First-principles data

[r2SCAN+rVV10] ZrOTe (P4/nmm, no. 129): m_h* (harmonic average over directions) = 0.433 mₑ
[r2SCAN+D3(BJ)] Bi2SSe2 (R3m, no. 160): m_h* (harmonic average over directions) = 0.520 mₑ
[r2SCAN+D3(BJ)] InGa5Se2S4 (Cm, no. 8), 2D form, 2-layer slab: m_h* (harmonic average over directions) = 5.541 mₑ
[r2SCAN] RbCrSe2 (R-3m, no. 166): m_h* (harmonic average over directions) = 0.728 mₑ, largest single-site spin moment (m_max) = 3.143 μ_B
[r2SCAN] Na3Bi3ZrS8 (R-3m) (remark: doubtful): m_h* (harmonic average over directions) = 0.517 mₑ
[rMS-RPBEl] ZrHf2Se6 (P-31m, no. 162): m_h* (harmonic average over directions) = 0.547 mₑ
[PBEsol] SrLiAgO2 (P-4m2, no. 115): m_h* (harmonic average over directions) = 0.785 mₑ
[r2SCAN+D3(BJ)] In8Te2Se3S3 (Cm, no. 8): m_h* (harmonic average over directions) = 0.265 mₑ
[HSE06+D3] W2S3Te (P2/m, no. 10), 2D form, 2-layer slab (remark: doubtful): m_h* (harmonic average over directions) = 2.072 mₑ
[rVV10] CdBr2 (R-3m), sheet, 3 layers (remark: doubtful): m_h* (harmonic average over directions) = 0.970 mₑ
[WC] BaSI (C2/m, no. 12): m_h* (harmonic average over directions) = 1.454 mₑ
[mBJ] CsKMg2SbAs (Imm2, no. 44): m_h* (harmonic average over directions) = 0.699 mₑ
[PBEsol] Ca2Zn2S3O (Pmm2, no. 25): m_h* (harmonic average over directions) = 0.446 mₑ
[N12] In2HfSe3 (P21/m), sheet, 1 layer: m_h* (harmonic average over directions) = 0.468 mₑ
[SCAN] Cu2AgInTiSe4 (P-42m, no. 111): m_h* (harmonic average over directions) = 1.133 mₑ
[SCAN+rVV10] LiAl2In3S4Se4 (P-4, no. 81): m_h* (harmonic average over directions) = 1.286 mₑ
[BLYP] Li3PTe4 (Pmn21, no. 31): m_h* (harmonic average over directions) = 0.945 mₑ
[r2SCAN] BaCaCdPAs (Cmc21, no. 36): m_h* (harmonic average over directions) = 0.438 mₑ
[LAK] TiSiO4 (P63mc) (remark: doubtful): m_h* (harmonic average over directions) = 1.798 mₑ
[r2SCAN] Sn4GeSe5 (I4, no. 79): m_h* (harmonic average over directions) = 0.255 mₑ
[r2SCAN] Na6H2Cl3F (Cm, no. 8) (remark: doubtful): m_h* (harmonic average over directions) = 2.564 mₑ
[PBEsol] InSiO3 (P-31m): m_h* (harmonic average over directions) = 0.531 mₑ, Hill shear modulus = 52.67 GPa, Young's modulus (Voigt–Reuss–Hill average) = 138.8 GPa, C11 = 277.3 GPa, C12 = 93.34 GPa
[r2SCAN] Ga5P2Sb3 (Imm2, no. 44): m_h* (harmonic average over directions) = 0.113 mₑ
[r2SCAN+rVV10+SOC] Ca2SnTe3 (Immm, no. 71): m_h* (harmonic average over directions) = 0.302 mₑ
[r2SCAN] VSe2H (R3m): m_h* (harmonic average over directions) = 1.954 mₑ
[r2SCAN-L] GaAl2PSb2 (Cm, no. 8): m_h* (harmonic average over directions) = 0.207 mₑ
[PBEsol] HgZn3Se4 (P3m1, no. 156) (remark: doubtful: the gap is so narrow that the bands may be inverted): m_h* (harmonic average over directions) = 0.112 mₑ
[PBEsol] BeCu2GeS4 (C2, no. 5) (remark: doubtful: it relaxed to a cell whose proportions differ from the given one's by over 8%): m_h* (harmonic average over directions) = 0.433 mₑ, median photon energy of the optical transitions = 4.512 eV
[r2SCAN] AgZn2GaS4 (I-42m, no. 121): m_h* (harmonic average over directions) = 0.602 mₑ
[optPBE-vdW] In3GaAl3N7 (Cm, no. 8) (remark: doubtful): m_h* (harmonic average over directions) = 0.870 mₑ
[r2SCAN] Ba2SrMgSi2 (Pmc21, no. 26): m_h* (harmonic average over directions) = 0.498 mₑ, Hill shear modulus = 19.52 GPa, Young's modulus (Voigt–Reuss–Hill average) = 48.75 GPa, ΔH_mix relative to BaSrSi (Pnma) and BaMgSi (Pnma) = 27.36 meV/atom, Hill-averaged Poisson ratio = 0.249, longitudinal wave velocity of the polycrystalline aggregate = 3.901 km s⁻¹
[optB88-vdW] Ag4TiTe4 (I-42m, no. 121): m_h* (harmonic average over directions) = 0.766 mₑ